Q: What does DFT-r2SCAN give for MgBa₂S₃ (P-3m1)?
A: The volume is 27 Å³ per atom.

Task: estimate the PET-OMat-S (machine-learned potential) result for BiInO₂ (P6₃/mmc) (under biaxial strain of -3.6% in the (11-20) plane).
Answer: volume 17 Å³ per atom

Q: What does DFT-r2SCAN give for Al₂In₃As₅ (I-4m2)?
A: The volume is 26 Å³ per atom.

Q: What does DFT-HSE06 give for Au₂RhSc (P4/mmm) (uniaxial strain ε = +1.5% along [110])?
A: The volume is 17 Å³ per atom.